In the lab, InSb (F-43m) shows a formation enthalpy of -30.5 kJ/mol, or -0.158 eV/atom (zincblende, 300 K). Calculations on zinc-blende InSb in F-43m with r2SCAN yield an E_form of -0.2 eV/atom.
With r2SCAN, we obtain for an interstitial Ni atom in InN (indium nitride) a binding energy of a single interstitial Ni atom of -2.81 eV, a V(host + one Ni atom) − V(host) of 12.6 Å3 and a ΔM_tot of the cell on adding one Ni atom of 0.29 Bohr magnetons.
Calculations on Al6Sr4O12S in I-43m, cubic with HSE06 yield a calculated Eg of 4.5 eV.
Measurements on Ca (Fm-3m) find a work function of 2.87 eV (photoelectric). With r2SCAN, we obtain for the (311) surface of fcc Ca in Fm-3m a work function Φ of 2.8 eV.
In experiments on Sr3Al2O6 (Pa-3), the band gap is 6.3 eV. With HSE06, we obtain for Sr3Al2O6 (strontium aluminum oxide) in R-3, rhombohedral a calculated min. direct gap of 4.97 eV and a bandgap calculated with spin–orbit coupling (SOC) of 4.94 eV.
With HSE06 with spin-orbit coupling where it matters, over all directions, we obtain for perovskite LuLaO3 an electron effective mass of 2.42 mₑ.
Calculations on TlSnPS4 in Pna21 with an optimally tuned hybrid with spin-orbit coupling yield a calculated Eg of 2.4 eV.
Calculations on Mg3Au2Zn in Cmmm with r2SCAN yield a calculated density of 8.45 g/cm3, a cohesive energy (E_coh) of 2.69 eV/atom and a total density of states (TDOS) at EF of 0.27 per eV per atom.
With r2SCAN, we obtain for a (10-1)-oriented Sc6Te5S surface in C2/m, monoclinic a molecular H2 adsorption energy (DFT, r2SCAN) of -0.17 eV.
With r2SCAN, we obtain for Y4Zr3O12 (yttrium zirconium oxide) in P-1, triclinic a self-trapped electron level depth of 1.52 eV, an EST (electron) of 0.49 eV and an energy level below the CBM of an electron self-trapped on Zr of 1.52 eV.
Calculations on the (111) facet of ScPdPt6 intermetallic in P4/mmm, tetragonal with r2SCAN yield a surface energy per unit area of 1.9 J m⁻².
With r2SCAN, we obtain for Dy2Nb3Si4 (dysprosium niobium silicide) in Pnma, orthorhombic (remark: 4f moments left out) a magnetic moment of 0.0 μB/atom.
With HSE06, we obtain for SmBi3O6 (samarium bismuth oxide) in R3, rhombohedral (remark: 4f levels left out) a calculated Eg of 3.3 eV.
With r2SCAN, we obtain for the (100) surface of La3SnN in Pm-3m a surface energy per unit area of 0.8 J m⁻².
Calculations on As2TeSe2 in C2/m, monoclinic with r2SCAN yield a magnetic moment of 0.0 μB/atom.
With r²SCAN+U, we obtain for BiNiVO5 (bismuth nickel vanadium oxide) in P-1, triclinic an average volume per atom of 13 Å3/atom.
Calculations on KGdTe2 (potassium gadolinium telluride) in R-3m, rhombohedral with r²SCAN+rVV10 yield an E_form of -1.6 eV/atom.
With r²SCAN+rVV10, we obtain for the (001) surface of Rb2MoO4 in C2/m an ionization energy of 6.6 eV.
With r²SCANh, we obtain for Zn8Ga15WO32 (zinc gallium tungsten oxide) in R-3m, rhombohedral a calculated Eg of 0.9 eV.
With r2SCAN, we obtain for interstitial N in HgZn3O4 in Pmn21 (remark: may include the filling of a band) a binding energy of a single interstitial N atom of -3.51 eV.
Calculations on the (100) surface of Lu16O16TeSe7 in C2/m with r2SCAN yield a surface energy per unit area of 0.9 J m⁻².
With HSE06 with spin-orbit coupling, we obtain for In2Cu2Te3S in C2, monoclinic an offset of the lowest direct bandgap above the fundamental bandgap (HSE06 hybrid functional with spin–orbit interaction) of 0.00 eV and a HSE06 band gap reduction due to spin-orbit coupling of 0.17 eV.
Calculations on CdZn15O16 in Cm with r²SCANh yield an E_form of -1.6 eV/atom.
Calculations on PbAg2SeS2 in Cmc21, orthorhombic with r²SCAN+rVV10 yield an average volume per atom of 26 Å3/atom.
With r2SCAN, we obtain for the (001) facet of MgPt5As (magnesium platinum arsenide) in P4/mmm, tetragonal a r2SCAN-calculated oxygen adsorption energy ΔE_O of 1.725 eV, a *OOH adsorption energy ΔE from r2SCAN of 3.99 eV and a ΔE(O*) − ΔE(OOH*) computed with r2SCAN of -2.26 eV.
With r²SCAN+rVV10, we obtain for antiperovskite SnCa3O in Pm-3m, cubic a calculated density of 3.83 g/cm3, an E_compound − E_competing phases of -68 meV/atom and a cohesive energy (E_coh) of 4.44 eV/atom.
Calculations on TlGe3SbTe5 in Cm, monoclinic with HSE06 yield a magnetic moment of 0.0 μB/atom.
With HSE06, we obtain for CaMgTi2O6 in R3 an average volume per atom of 11 Å3/atom.
Calculations on Ca2TiO4 in Pbam with r2SCAN yield an average volume per atom of 12 Å3/atom.
Calculations on AlS (aluminum sulfide) in R3m, rhombohedral with r²SCAN+D4 yield an E_form of -1.0 eV/atom.
Calculations on WC-type ZrS with r²SCAN+rVV10 yield a calculated density of 5.76 g/cm3, an E_compound − E_competing phases of -209 meV/atom, a cohesive energy (E_coh) of 6.43 eV/atom and a total density of states (TDOS) at EF of 0.07 per eV per atom.
Calculations on PbBr4 (lead bromide) in P21/c, monoclinic with DD-RSH-CAM with spin-orbit coupling yield a calculated Eg^dir − Eg (DD-RSH-CAM) of 0.00 eV.